DFT results

| Formula | Functional | Remark | Result |
|---|---|---|---|
| monoclinic AlNbO4 (001)/hexagonal MoSe2 (0001) | r²SCAN+rVV10 | - | work of separation 0.293 J m⁻²; shortest interatomic distance across the interface 3.12 angstrom; dipole potential step across the interface 0.333 eV |
| Fm-3m Rb2Se(110) on C2/m Ga2O3(100) | r²SCAN+rVV10 | - | work of separation 0.761 J m⁻²; shortest interatomic distance across the interface 2.53 angstrom; dipole potential step across the interface -1.77 eV |
| cubic TmAu (110)/monoclinic ScAl3N4 (010) [wurtzite (11-20)] | r²SCAN+rVV10 | this method failed a lab check: work of separation | work of separation 2.17 J m⁻² |
| cubic GeTe (100)/cubic GaAs (110) | r²SCAN+rVV10 | - | work of separation 0.668 J m⁻²; shortest interatomic distance across the interface 2.52 angstrom; dipole potential step across the interface -0.859 eV |
| loellingite FeAs2 (010)/tetragonal CuInSe2 (103) | r²SCAN+rVV10 | - | work of separation 0.892 J m⁻²; shortest interatomic distance across the interface 2.57 angstrom; dipole potential step across the interface -0.229 eV |
| trigonal Ta2C (0001)/tetragonal FePd (101) | r²SCAN+rVV10 | - | work of separation 4.79 J m⁻²; shortest interatomic distance across the interface 2.54 angstrom; contact potential difference Φ(film) − Φ(substrate) 0.333 eV |
| Pnma Ni3B(010) on I4/mmm Sr2ZnN2(001) | r²SCAN+rVV10 | this method failed a lab check: work of separation | work of separation 2.26 J m⁻² |
| Zn(0001) on TaN-ended Ta2N(11−21) (ε-Fe2N structure) | r²SCAN+rVV10 | - | work of separation 2.58 J m⁻²; contact angle 0 °; interface spacing 2.18 angstrom |
| Pmc21 AlGaN2(100) [wurtzite (11-20)] on P-43m Cu3VS4(100) | r²SCAN+rVV10 | - | work of separation 1.05 J m⁻²; shortest interatomic distance across the interface 1.88 angstrom; dipole potential step across the interface 0.201 eV |
| cubic MgAg (100)/ferroelectric orthorhombic ZrO2 (100) | r²SCAN+rVV10 | this method failed a lab check: work of separation | work of separation 1.28 J m⁻² |
| α2-Ti3Al (0001)/cubic MgPd (111) | r²SCAN+rVV10 | - | work of separation 3.38 J m⁻²; shortest interatomic distance across the interface 2.42 angstrom; contact potential difference Φ(film) − Φ(substrate) -0.178 eV |
| P3121 Te(10-10) on I-42m Cu2ZnGeS4(110) | r²SCAN+rVV10 | - | work of separation 0.446 J m⁻²; shortest interatomic distance across the interface 2.50 angstrom; dipole potential step across the interface -0.749 eV |
| P42/nmc HgI2(001) on P63/mmc MoTe2(0001) | r²SCAN+rVV10 | - | work of separation 0.219 J m⁻²; shortest interatomic distance across the interface 3.90 angstrom; dipole potential step across the interface 0.0460 eV |
| Pb (111)/TaC (110) | r²SCAN+rVV10 | - | work of separation 2.22 J m⁻²; Wad (capped at 2γ_metal) 0.931 J m⁻²; contact angle 0 °; interface spacing 2.26 angstrom |
| tetragonal Ba2ZrO4 (001)/InSe (0001) (P63/mmc) | r²SCAN+rVV10 | - | work of separation 0.305 J m⁻²; shortest interatomic distance across the interface 3.21 angstrom; dipole potential step across the interface -0.588 eV |
| hexagonal Mg (0001)/tetragonal Cu2CdGeSe4 (001) | r²SCAN+rVV10 | this method failed a lab check: work of separation | work of separation 1.05 J m⁻² |